According to r2SCAN, CuGaPt₂ [P4/mmm, #123] (using the Pt₂CuAl cell parameters) has a mean nearest-neighbor separation of 2.644 Å and a ⟨d_NN⟩ (Ga site, 12-fold coordination) of 2.697 Å.

At the r2SCAN+rVV10 level, Pt₂RhZn₃ [P4/mmm, #123] shows a ΔE_f of -0.57 eV atom⁻¹.